Relaxed structures from a DFT study of Ga on Sn's site next to Nb on Sn's site in SnO2 (P42/mnm)

They can include metastable forms and reference structures, such as a clean host or a free molecule. Learned potentials proposed many of the starting structures, and made any amorphous part.

A periodic cell (GaNbO80Sn38, charge +1, net moment 1 μB), relaxed in HSE06:
120
Lattice="9.5091 -4.7546 -6.3757 -4.7546 -9.5091 6.3757 -9.5091 4.7546 -6.3757" pbc="T T T"
O 0.927 -0.925 -11.169
O 1.45 -3.301 -9.557
O -1.444 -1.421 -9.575
O -3.264 1.442 -9.59
Sn 0.076 -0.075 -9.523
O -3.855 -5.686 -7.975
O -0.923 -3.826 -7.968
O 3.845 -3.841 -7.964
Sn -2.374 -2.372 -7.971
Sn 2.392 -2.404 -7.957
O -3.818 -0.918 -7.974
O -5.649 0.917 -7.973
O 0.946 -0.946 -7.921
O -3.399 -8.115 -6.376
O -1.491 -6.228 -6.378
O 3.302 -6.212 -6.377
Sn -0.014 -4.765 -6.374
Sn 4.761 -4.761 -6.373
Sn -4.754 -4.748 -6.377
O -3.295 -3.296 -6.378
O 1.452 -3.309 -6.362
O 6.227 -3.296 -6.373
O -6.209 -1.453 -6.376
O -1.449 -1.448 -6.363
Sn -4.74 -0.006 -6.375
O -3.269 1.443 -6.375
O -8.053 1.457 -6.383
Ga -9.343 4.588 -6.381
Sn 0.004 -0.001 -6.343
O -5.666 -8.597 -4.856
O -0.942 -8.603 -4.79
O 3.839 -8.576 -4.79
Sn -2.407 -7.164 -4.801
Sn 2.369 -7.133 -4.785
Sn 7.171 -7.109 -4.801
Sn -7.211 -7.045 -4.793
O -3.84 -5.681 -4.787
O 0.903 -5.689 -4.785
O 5.703 -5.667 -4.789
O -5.679 -3.832 -4.782
O -0.924 -3.832 -4.779
O 3.848 -3.826 -4.782
Sn -7.137 -2.373 -4.782
Sn -2.377 -2.385 -4.781
Sn 2.368 -2.379 -4.774
O -8.599 -0.925 -4.779
O -3.813 -0.917 -4.774
O -5.67 0.917 -4.786
Sn -7.128 2.368 -4.78
O 0.902 -0.903 -4.712
O -1.465 -10.967 -3.181
Sn -0.009 -9.509 -3.193
Sn 4.757 -9.484 -3.19
O -3.347 -8.052 -3.201
O 1.45 -8.056 -3.189
O 6.23 -8.036 -3.2
O -6.191 -6.229 -3.214
O -1.483 -6.221 -3.202
O 3.299 -6.211 -3.193
Sn -0.012 -4.769 -3.19
Sn 4.762 -4.764 -3.195
Sn -9.533 -4.733 -3.174
Sn -4.742 -4.739 -3.192
O -8.064 -3.294 -3.186
O -3.279 -3.278 -3.174
O 1.461 -3.318 -3.185
O -10.992 -1.466 -3.168
O -6.208 -1.456 -3.187
O -1.407 -1.427 -3.191
Sn -9.519 -0.009 -3.183
Sn -4.751 -0.001 -3.189
O -3.317 1.478 -3.189
Sn 2.36 -11.862 -1.601
O 0.901 -10.416 -1.582
O -5.651 -8.61 -1.597
O -0.955 -8.581 -1.609
O 3.837 -8.578 -1.591
Sn -7.108 -7.143 -1.6
Sn -2.395 -7.12 -1.598
Sn 2.374 -7.129 -1.595
O -8.581 -5.682 -1.605
O -3.838 -5.668 -1.596
O 0.91 -5.682 -1.596
O -10.465 -3.843 -1.582
O -5.675 -3.834 -1.598
O -0.912 -3.816 -1.597
Sn -11.932 -2.4 -1.575
Sn -7.135 -2.377 -1.594
Sn 2.397 -2.405 -1.599
Sn -2.343 -2.343 -1.577
O -8.599 -0.926 -1.589
O -3.804 -0.903 -1.596
O 0.917 -0.915 -1.64
O -1.466 -10.961 0.012
O 3.299 -10.971 0.001
Sn -0.042 -9.474 -0.008
O -3.313 -8.047 0.012
O 1.442 -8.046 -0.001
O -10.972 -6.217 -0.009
O -6.189 -6.223 0
O -1.466 -6.202 -0.005
Sn -9.509 -4.766 -0.004
Sn 0.001 -4.755 -0.002
Sn -4.748 -4.738 -0.002
O -8.059 -3.303 -0.004
O -3.272 -3.275 -0.003
O -1.382 -1.37 -0.002
O 0.882 -10.385 1.591
O -0.952 -8.574 1.604
Sn -7.131 -7.119 1.597
Sn -2.382 -7.111 1.596
O -8.594 -5.677 1.59
O -3.839 -5.671 1.598
O -0.914 -3.828 1.593
O -5.657 -8.602 1.678
O -1.453 -10.97 3.191
O -3.335 -8.09 3.187
O -6.226 -6.178 3.188
Nb -4.776 -9.485 3.276
O -5.678 -8.586 4.638

A periodic cell (GaNbO80Sn38), relaxed in HSE06:
120
Lattice="9.5091 -4.7546 -6.3757 -4.7546 -9.5091 6.3757 -9.5091 4.7546 -6.3757" pbc="T T T"
O 0.908 -0.91 -11.189
O 1.444 -3.299 -9.564
O -1.449 -1.45 -9.555
Sn 0 0.001 -9.589
O -3.289 1.454 -9.563
O -3.834 -5.682 -7.976
O -0.932 -3.839 -7.967
O 3.821 -3.826 -7.966
Sn -2.379 -2.374 -7.973
Sn 2.361 -2.372 -7.969
O -3.831 -0.92 -7.965
O 0.913 -0.917 -7.961
O -5.666 0.918 -7.971
O -3.357 -8.109 -6.399
O -1.475 -6.23 -6.371
O 3.301 -6.208 -6.378
Sn -4.753 -4.756 -6.378
Sn -0.016 -4.764 -6.374
Sn 4.757 -4.746 -6.379
O -3.297 -3.297 -6.376
O 1.434 -3.291 -6.368
O 6.212 -3.292 -6.39
O -6.212 -1.45 -6.375
O -1.454 -1.451 -6.362
Sn -4.754 0.007 -6.371
Sn 0 0.001 -6.355
O -3.28 1.45 -6.366
O -8.054 1.452 -6.389
Ga -4.755 -9.507 -6.29
O -5.663 -8.598 -4.813
O -0.934 -8.6 -4.789
O 3.839 -8.583 -4.787
Sn -7.102 -7.155 -4.788
Sn -2.421 -7.175 -4.801
Sn 2.377 -7.131 -4.784
Sn 7.176 -7.087 -4.801
O -3.835 -5.676 -4.784
O 0.915 -5.68 -4.787
O 5.688 -5.663 -4.789
O -5.665 -3.824 -4.781
O -0.926 -3.826 -4.778
O 3.831 -3.832 -4.784
Sn -7.132 -2.377 -4.782
Sn -2.384 -2.376 -4.779
Sn 2.365 -2.38 -4.776
O -8.599 -0.929 -4.78
O -3.828 -0.912 -4.772
O -5.689 0.934 -4.786
Sn -7.162 2.402 -4.789
O 0.899 -0.902 -4.704
O -1.466 -10.962 -3.187
Sn -0.008 -9.509 -3.191
Sn 4.768 -9.491 -3.191
O -3.305 -8.057 -3.179
O 1.454 -8.054 -3.19
O 6.224 -8.037 -3.206
O -6.199 -6.209 -3.188
O -1.469 -6.225 -3.206
O 3.301 -6.209 -3.19
Sn -9.494 -4.771 -3.189
Sn -0.014 -4.771 -3.191
Sn 4.762 -4.754 -3.191
Sn -4.745 -4.747 -3.186
O -8.049 -3.303 -3.187
O -3.282 -3.28 -3.174
O 1.456 -3.317 -3.185
O -10.981 -1.474 -3.174
O -6.214 -1.45 -3.187
O -1.421 -1.418 -3.19
Sn -9.519 -0.006 -3.186
Sn -4.769 0.018 -3.189
O -3.308 1.471 -3.187
Nb 0 0 -3.07
O 0.91 -0.911 -1.668
Sn 2.37 -11.87 -1.597
O 0.912 -10.426 -1.595
O -5.668 -8.591 -1.586
O -0.924 -8.588 -1.589
O 3.843 -8.577 -1.595
Sn -7.115 -7.135 -1.593
Sn -2.375 -7.133 -1.597
Sn 2.377 -7.131 -1.595
O -8.575 -5.681 -1.59
O -3.822 -5.668 -1.591
O 0.912 -5.685 -1.595
O -10.439 -3.849 -1.603
O -5.667 -3.828 -1.591
O -0.92 -3.826 -1.601
Sn -11.909 -2.407 -1.575
Sn -7.132 -2.377 -1.593
Sn 2.385 -2.392 -1.598
Sn -2.354 -2.346 -1.575
O -8.597 -0.925 -1.591
O -3.825 -0.904 -1.603
O -1.475 -10.957 0.009
O 3.3 -10.96 -0.013
Sn -0.001 -9.515 0.005
O -3.301 -8.057 0.014
O 1.458 -8.057 0.001
O -10.967 -6.216 -0.015
O -6.189 -6.216 0.007
O -1.457 -6.211 0
Sn -9.511 -4.761 -0.003
Sn -0.001 -4.752 -0.003
Sn -4.738 -4.744 0.002
O -8.056 -3.3 -0.002
O -3.279 -3.278 0.004
O -1.397 -1.399 -0.023
O 0.934 -10.441 1.59
O -0.926 -8.596 1.603
Sn -7.119 -7.128 1.6
Sn -2.37 -7.131 1.596
O -8.586 -5.676 1.592
O -3.829 -5.682 1.598
O -0.919 -3.832 1.591
O -5.653 -8.606 1.672
O -1.446 -10.979 3.189
O -3.334 -8.089 3.186
O -6.21 -6.191 3.191
O -5.664 -8.597 4.709

A periodic cell (GaNbO80Sn38, charge +1, net moment 1 μB), relaxed in DD-r2SCAN (24.3% exact exchange):
120
Lattice="9.4416 -4.7208 -6.343 -4.7208 -9.4416 6.343 -9.4416 4.7208 -6.343" pbc="T T T"
O 0.916 -0.914 -11.122
O 1.436 -3.276 -9.509
O -1.432 -1.409 -9.526
Sn 0.079 -0.078 -9.476
O -3.244 1.431 -9.539
O -3.824 -5.647 -7.932
O -0.917 -3.796 -7.926
O 3.817 -3.812 -7.922
Sn -2.356 -2.354 -7.93
Sn 2.376 -2.388 -7.916
O -3.788 -0.913 -7.931
O 0.941 -0.941 -7.879
O -5.61 0.913 -7.932
O -7.996 1.443 -6.35
Ga -9.292 4.572 -6.361
O -3.373 -8.056 -6.342
O -1.475 -6.179 -6.343
O 3.281 -6.167 -6.342
Sn -4.72 -4.715 -6.343
Sn -0.013 -4.73 -6.341
Sn 4.729 -4.728 -6.339
O -3.274 -3.275 -6.345
O 1.441 -3.287 -6.329
O 6.18 -3.275 -6.336
O -6.163 -1.441 -6.342
O -1.437 -1.436 -6.329
Sn -4.708 -0.004 -6.34
O -3.247 1.431 -6.34
O -5.632 -8.529 -4.826
O -0.935 -8.54 -4.764
O 3.807 -8.516 -4.763
Sn -2.388 -7.114 -4.776
Sn 2.353 -7.082 -4.759
Sn 7.121 -7.059 -4.776
Sn -7.162 -6.993 -4.765
O -3.811 -5.643 -4.761
O 0.9 -5.65 -4.76
O 5.666 -5.629 -4.762
O -5.64 -3.803 -4.756
O -0.918 -3.801 -4.754
O 3.82 -3.798 -4.756
Sn -7.086 -2.356 -4.756
Sn -2.362 -2.369 -4.756
O -8.536 -0.92 -4.754
O -5.631 0.917 -4.759
Sn -7.082 2.356 -4.757
Sn 2.354 -2.365 -4.749
O -3.785 -0.913 -4.749
O 0.9 -0.9 -4.687
O -1.455 -10.885 -3.164
Sn -0.007 -9.443 -3.174
Sn 4.724 -9.417 -3.172
O -3.324 -7.996 -3.185
O 1.438 -8.001 -3.171
O 6.184 -7.981 -3.183
O -6.146 -6.182 -3.196
O -1.469 -6.175 -3.185
O 3.279 -6.166 -3.175
Sn -9.466 -4.698 -3.157
Sn -4.709 -4.706 -3.174
Sn -0.012 -4.736 -3.172
Sn 4.73 -4.731 -3.177
O -8.009 -3.271 -3.168
O -3.259 -3.258 -3.156
O 1.45 -3.297 -3.168
O -6.162 -1.443 -3.169
O -1.402 -1.415 -3.175
Sn -9.45 -0.009 -3.166
Sn -4.718 0 -3.172
O -3.286 1.459 -3.168
O -10.91 -1.452 -3.149
Sn 2.35 -11.785 -1.587
O 0.899 -10.348 -1.573
O -5.612 -8.547 -1.591
O -0.95 -8.519 -1.6
O 3.807 -8.516 -1.582
Sn -7.058 -7.093 -1.591
Sn -2.378 -7.07 -1.59
Sn 2.357 -7.079 -1.586
O -8.517 -5.644 -1.596
O -3.81 -5.63 -1.586
O 0.906 -5.644 -1.588
O -10.393 -3.813 -1.573
O -5.638 -3.805 -1.588
O -0.907 -3.787 -1.588
Sn -11.845 -2.381 -1.563
Sn -7.084 -2.359 -1.584
Sn 2.38 -2.387 -1.59
Sn -2.328 -2.328 -1.566
O -8.534 -0.919 -1.58
O -3.776 -0.899 -1.587
O 0.916 -0.914 -1.633
O -1.453 -10.881 0.013
O 3.277 -10.89 0.006
Sn -4.717 -9.442 0.03
Sn -0.041 -9.407 -0.008
O -3.291 -7.992 0.013
O 1.43 -7.991 0
O -10.889 -6.171 -0.009
O -6.143 -6.178 0.002
O -1.453 -6.156 -0.006
Sn -9.441 -4.732 -0.003
Sn -4.715 -4.705 0
Sn 0.002 -4.721 -0.002
O -8.003 -3.281 -0.003
O -3.253 -3.256 -0.001
O -1.373 -1.361 -0.001
O 0.875 -10.31 1.584
O -0.947 -8.511 1.596
Sn -7.081 -7.068 1.591
Sn -2.363 -7.057 1.588
O -8.53 -5.639 1.584
O -3.809 -5.632 1.591
O -0.909 -3.801 1.586
O -5.62 -8.538 1.666
O -1.44 -10.891 3.175
O -3.312 -8.028 3.17
O -6.173 -6.142 3.176
Nb -4.741 -9.419 3.258
O -5.627 -8.535 4.657

A periodic cell (GaNbO80Sn38), relaxed in DD-r2SCAN (24.3% exact exchange):
120
Lattice="9.4416 -4.7208 -6.343 -4.7208 -9.4416 6.343 -9.4416 4.7208 -6.343" pbc="T T T"
Ga 0 0.001 -12.605
O 0.903 -0.905 -11.133
O 1.432 -3.278 -9.515
O -1.437 -1.439 -9.505
Sn 0 0 -9.542
O -3.268 1.442 -9.513
O -3.805 -5.644 -7.935
O -0.927 -3.81 -7.925
O 3.792 -3.798 -7.924
Sn -2.362 -2.358 -7.932
Sn 2.344 -2.356 -7.928
O -3.802 -0.915 -7.923
O 0.909 -0.913 -7.922
O -5.629 0.914 -7.931
O -3.335 -8.053 -6.365
O 6.164 -3.27 -6.357
O -7.998 1.438 -6.356
O -1.462 -6.184 -6.338
O 3.28 -6.163 -6.345
Sn -4.72 -4.723 -6.346
Sn -0.016 -4.73 -6.341
Sn 4.723 -4.714 -6.346
O -3.277 -3.277 -6.344
O 1.423 -3.27 -6.336
O -6.166 -1.439 -6.342
O -1.442 -1.439 -6.329
Sn -4.721 0.008 -6.338
Sn 0 0 -6.326
O -3.259 1.438 -6.334
O -5.624 -8.536 -4.79
O -0.929 -8.537 -4.764
O 3.809 -8.521 -4.762
Sn -7.052 -7.105 -4.764
Sn -2.405 -7.125 -4.776
Sn 2.36 -7.081 -4.759
Sn 7.125 -7.037 -4.776
O -3.807 -5.638 -4.759
O 0.912 -5.641 -4.762
O 5.649 -5.625 -4.764
O -5.627 -3.795 -4.756
O -0.921 -3.797 -4.753
O 3.802 -3.804 -4.759
Sn -7.081 -2.36 -4.757
Sn -2.37 -2.362 -4.756
Sn 2.349 -2.365 -4.751
O -8.536 -0.925 -4.756
O -5.65 0.929 -4.761
Sn -7.111 2.385 -4.764
O -3.8 -0.908 -4.748
O 0.896 -0.9 -4.684
O -1.453 -10.883 -3.171
Sn -0.008 -9.441 -3.174
Sn 4.734 -9.424 -3.174
O -3.284 -8.003 -3.162
O 1.442 -7.999 -3.174
O 6.178 -7.982 -3.19
O -6.153 -6.163 -3.172
O -1.457 -6.18 -3.19
O 3.279 -6.163 -3.174
Sn -9.427 -4.738 -3.173
Sn -4.711 -4.714 -3.17
Sn -0.014 -4.738 -3.174
Sn 4.729 -4.721 -3.174
O -7.994 -3.282 -3.17
O -3.262 -3.26 -3.157
O 1.442 -3.293 -3.167
O -10.901 -1.461 -3.157
O -6.168 -1.438 -3.171
O -1.413 -1.41 -3.175
Sn -9.451 -0.006 -3.17
Sn -4.735 0.017 -3.173
O -3.284 1.456 -3.17
Nb 0 0 -3.056
Sn 2.354 -11.788 -1.588
O 0.908 -10.355 -1.587
O -5.63 -8.528 -1.579
O -0.919 -8.526 -1.581
O 3.813 -8.515 -1.587
Sn -7.065 -7.085 -1.585
Sn -2.359 -7.083 -1.589
Sn 2.36 -7.081 -1.586
O -8.513 -5.643 -1.581
O -3.794 -5.631 -1.582
O 0.907 -5.647 -1.587
O -10.367 -3.82 -1.595
O -5.629 -3.799 -1.583
O -0.915 -3.798 -1.592
Sn -11.824 -2.389 -1.566
Sn -7.081 -2.36 -1.585
Sn 2.367 -2.374 -1.588
Sn -2.339 -2.331 -1.566
O -8.533 -0.921 -1.583
O -3.796 -0.901 -1.595
O 0.904 -0.905 -1.646
O -1.462 -10.879 0.009
O 3.277 -10.879 -0.013
Sn 0 -9.449 0.005
O -3.279 -8.002 0.014
O 1.445 -8.003 0.001
O -10.885 -6.171 -0.014
O -6.144 -6.171 0.007
O -1.444 -6.165 -0.001
Sn -9.444 -4.727 -0.003
Sn -4.705 -4.711 0.002
Sn 0 -4.719 -0.003
O -8.001 -3.278 -0.002
O -3.259 -3.258 0.006
O -1.386 -1.388 -0.022
O 0.929 -10.37 1.582
O -0.921 -8.533 1.595
Sn -7.07 -7.076 1.592
Sn -2.351 -7.079 1.587
O -8.523 -5.637 1.585
O -3.8 -5.644 1.59
O -0.914 -3.803 1.584
O -5.617 -8.541 1.658
O -1.437 -10.898 3.173
O -3.308 -8.031 3.168
O -6.163 -6.148 3.176
O -5.625 -8.536 4.697

A periodic cell (GaNbO80Sn38, charge +1, net moment 1 μB), relaxed in HSEsol:
120
Lattice="9.4363 -4.7181 -6.3447 -4.7181 -9.4363 6.3447 -9.4363 4.7181 -6.3447" pbc="T T T"
O 0.915 -0.913 -11.126
O 1.436 -3.273 -9.511
O -1.435 -1.408 -9.528
Sn 0.074 -0.073 -9.484
O -3.237 1.427 -9.541
O -3.823 -5.643 -7.935
O -0.916 -3.794 -7.928
O 3.814 -3.809 -7.924
Sn -2.355 -2.352 -7.932
Sn 2.372 -2.384 -7.918
O -3.788 -0.911 -7.933
O 0.937 -0.937 -7.885
O -5.606 0.913 -7.934
O -7.991 1.443 -6.352
Ga -9.292 4.574 -6.36
O -3.374 -8.05 -6.344
O -1.476 -6.178 -6.346
O 3.277 -6.164 -6.344
Sn -4.716 -4.711 -6.345
Sn -0.014 -4.727 -6.342
Sn 4.725 -4.725 -6.341
O -3.27 -3.271 -6.346
O 1.439 -3.282 -6.33
O 6.18 -3.274 -6.339
O -6.16 -1.441 -6.343
O -1.437 -1.435 -6.33
Sn -4.706 -0.004 -6.341
O -3.243 1.43 -6.341
O -5.622 -8.53 -4.838
O -0.934 -8.537 -4.765
O 3.807 -8.511 -4.764
Sn -2.387 -7.109 -4.777
Sn 2.351 -7.078 -4.76
Sn 7.115 -7.054 -4.777
Sn -7.15 -6.997 -4.767
O -3.807 -5.636 -4.763
O 0.898 -5.646 -4.761
O 5.659 -5.626 -4.764
O -5.636 -3.802 -4.757
O -0.917 -3.8 -4.755
O 3.819 -3.796 -4.758
Sn -7.082 -2.355 -4.757
Sn -2.36 -2.366 -4.756
O -8.533 -0.919 -4.754
O -5.628 0.915 -4.761
Sn -7.079 2.356 -4.758
Sn 2.351 -2.363 -4.75
O -3.784 -0.91 -4.75
O 0.897 -0.897 -4.684
O -1.456 -10.879 -3.165
Sn -0.007 -9.438 -3.175
Sn 4.722 -9.411 -3.173
O -3.322 -7.988 -3.185
O 1.439 -7.996 -3.171
O 6.182 -7.975 -3.184
O -6.139 -6.183 -3.197
O -1.469 -6.173 -3.185
O 3.275 -6.163 -3.175
Sn -9.459 -4.698 -3.158
Sn -4.705 -4.703 -3.175
Sn -0.012 -4.733 -3.173
Sn 4.726 -4.728 -3.178
O -8.003 -3.269 -3.169
O -3.256 -3.254 -3.156
O 1.449 -3.294 -3.168
O -10.905 -1.453 -3.15
O -6.16 -1.443 -3.17
O -1.399 -1.415 -3.175
Sn -9.445 -0.008 -3.167
Sn -4.717 0.001 -3.173
O -3.285 1.461 -3.17
Sn 2.349 -11.778 -1.589
O 0.898 -10.342 -1.573
O -5.608 -8.543 -1.591
O -0.947 -8.516 -1.6
O 3.806 -8.511 -1.582
Sn -7.053 -7.089 -1.59
Sn -2.376 -7.067 -1.589
Sn 2.356 -7.075 -1.586
O -8.512 -5.641 -1.596
O -3.807 -5.626 -1.586
O 0.904 -5.64 -1.587
O -10.386 -3.814 -1.573
O -5.634 -3.805 -1.589
O -0.905 -3.784 -1.588
Sn -11.838 -2.38 -1.565
Sn -7.08 -2.358 -1.585
Sn 2.378 -2.385 -1.59
Sn -2.327 -2.325 -1.568
O -8.531 -0.918 -1.58
O -3.775 -0.897 -1.588
O 0.913 -0.911 -1.632
O -1.455 -10.875 0.014
O 3.277 -10.886 0.004
Sn -4.715 -9.436 0.03
Sn -0.039 -9.404 -0.006
O -3.288 -7.988 0.014
O 1.431 -7.986 0.001
O -10.884 -6.169 -0.008
O -6.139 -6.176 0.003
O -1.453 -6.154 -0.005
Sn -9.435 -4.73 -0.003
Sn -4.711 -4.702 0
Sn 0.002 -4.718 -0.001
O -7.998 -3.279 -0.003
O -3.249 -3.252 -0.002
O -1.375 -1.357 -0.001
O 0.878 -10.308 1.585
O -0.945 -8.509 1.597
Sn -7.075 -7.066 1.592
Sn -2.361 -7.055 1.59
O -8.525 -5.636 1.585
O -3.808 -5.628 1.592
O -0.908 -3.798 1.586
O -5.614 -8.536 1.672
O -1.44 -10.886 3.177
O -3.309 -8.026 3.172
O -6.171 -6.136 3.176
Nb -4.736 -9.416 3.259
O -5.624 -8.529 4.649

A periodic cell (GaNbO80Sn38), relaxed in HSEsol:
120
Lattice="9.4363 -4.7181 -6.3447 -4.7181 -9.4363 6.3447 -9.4363 4.7181 -6.3447" pbc="T T T"
Ga 0 0 -12.612
O 0.901 -0.903 -11.138
O 1.432 -3.275 -9.518
O -1.437 -1.438 -9.508
Sn 0 0 -9.545
O -3.264 1.442 -9.516
O -3.804 -5.64 -7.937
O -0.926 -3.809 -7.927
O 3.79 -3.797 -7.926
Sn -2.361 -2.356 -7.934
Sn 2.342 -2.355 -7.929
O -3.801 -0.913 -7.925
O 0.907 -0.911 -7.924
O -5.625 0.913 -7.933
O -3.334 -8.049 -6.369
O 6.162 -3.267 -6.358
O -7.992 1.438 -6.357
O -1.463 -6.182 -6.34
O 3.277 -6.16 -6.346
Sn -4.717 -4.72 -6.347
Sn -0.017 -4.728 -6.342
Sn 4.72 -4.711 -6.348
O -3.273 -3.273 -6.345
O 1.421 -3.266 -6.337
O -6.164 -1.438 -6.343
O -1.442 -1.439 -6.33
Sn -4.718 0.008 -6.339
Sn 0 0 -6.326
O -3.255 1.437 -6.335
O -5.619 -8.533 -4.794
O -0.928 -8.534 -4.766
O 3.808 -8.517 -4.763
Sn -7.047 -7.102 -4.765
Sn -2.404 -7.122 -4.778
Sn 2.359 -7.077 -4.76
Sn 7.122 -7.031 -4.778
O -3.805 -5.634 -4.761
O 0.91 -5.637 -4.763
O 5.646 -5.62 -4.765
O -5.622 -3.793 -4.757
O -0.92 -3.796 -4.754
O 3.8 -3.802 -4.76
Sn -7.077 -2.359 -4.758
Sn -2.368 -2.36 -4.756
Sn 2.346 -2.363 -4.752
O -8.533 -0.924 -4.757
O -5.647 0.928 -4.762
Sn -7.107 2.384 -4.765
O -3.799 -0.906 -4.749
O 0.892 -0.897 -4.68
O -1.454 -10.878 -3.171
Sn -0.008 -9.436 -3.175
Sn 4.732 -9.418 -3.175
O -3.281 -7.997 -3.163
O 1.442 -7.993 -3.174
O 6.176 -7.976 -3.192
O -6.15 -6.161 -3.173
O -1.458 -6.178 -3.192
O 3.276 -6.161 -3.175
Sn -9.421 -4.736 -3.174
Sn -4.708 -4.712 -3.17
Sn -0.014 -4.736 -3.175
Sn 4.726 -4.717 -3.175
O -7.988 -3.28 -3.171
O -3.259 -3.256 -3.158
O 1.442 -3.292 -3.168
O -10.896 -1.461 -3.158
O -6.166 -1.438 -3.171
O -1.411 -1.408 -3.176
Sn -9.446 -0.006 -3.17
Sn -4.733 0.018 -3.174
O -3.282 1.457 -3.171
Nb 0 0 -3.059
Sn 2.354 -11.782 -1.588
O 0.906 -10.349 -1.588
O -5.625 -8.525 -1.58
O -0.918 -8.522 -1.581
O 3.813 -8.51 -1.587
Sn -7.06 -7.081 -1.585
Sn -2.357 -7.08 -1.589
Sn 2.359 -7.077 -1.587
O -8.508 -5.639 -1.581
O -3.792 -5.627 -1.583
O 0.905 -5.644 -1.587
O -10.36 -3.82 -1.596
O -5.625 -3.799 -1.583
O -0.914 -3.796 -1.593
Sn -11.818 -2.389 -1.567
Sn -7.077 -2.359 -1.585
Sn 2.364 -2.372 -1.588
Sn -2.336 -2.329 -1.567
O -8.53 -0.919 -1.583
O -3.795 -0.898 -1.596
O 0.902 -0.904 -1.65
O -1.464 -10.873 0.01
O 3.274 -10.874 -0.013
Sn 0 -9.444 0.005
O -3.276 -7.997 0.015
O 1.446 -7.998 0.001
O -10.88 -6.169 -0.014
O -6.139 -6.169 0.008
O -1.445 -6.163 -0.001
Sn -9.438 -4.725 -0.003
Sn -4.701 -4.708 0.002
Sn -0.001 -4.716 -0.003
O -7.996 -3.276 -0.002
O -3.255 -3.253 0.005
O -1.385 -1.386 -0.024
O 0.928 -10.364 1.583
O -0.92 -8.53 1.596
Sn -7.065 -7.073 1.593
Sn -2.35 -7.076 1.589
O -8.518 -5.633 1.585
O -3.798 -5.64 1.591
O -0.913 -3.802 1.584
O -5.611 -8.539 1.665
O -1.436 -10.893 3.174
O -3.307 -8.027 3.169
O -6.16 -6.144 3.176
O -5.62 -8.532 4.695
